DFT results

r2SCAN ΔSCF on r2SCAN+rVV10 geometries gives an O atom (in C3H9O3Si; bonded to 2 O) of the adsorbed product of the step O-SiMe3* + O3 → O-SiMe2(OOOMe)* (earlier: SiMe3(NMe2) binds at O-H and loses NMe2 as HNMe2) on silanol-terminated SiO₂ (α-cristobalite, (101) face) with 4.9 single ≡Si–OH sites per nm² (surface coverage 0.61 nm⁻²) (remark: its lab check passed, but had no case like this; the product may have lower forms; less sure, as electrons probably drifted into a level that the hole pulls down) a binding energy E_b of the oxygen 1s level with respect to the vacuum level of the surface without adsorbates (calibrated to one measured line) of 541.00 eV, an O 1s core-level shift with respect to the substrate line of 3.02 eV and a final-state (screening) contribution to the O 1s binding energy shift from the substrate line of -0.58 eV.